Calculated properties

At the PBEsol level, Cd₄TiCaSb₄ (P2/m) shows a minimum first-shell coordination distance d_min of Ca of 3.150 angstrom and a distance from calcium to the furthest atom in its first coordination sphere of 3.799 angstrom.

At the r²SCAN level, novgorodovaite (CaCH₂O₃Cl) shows a minimum first-shell coordination distance d_min of Ca of 2.432 angstrom and a distance from calcium to the furthest atom in its first coordination sphere of 2.497 angstrom.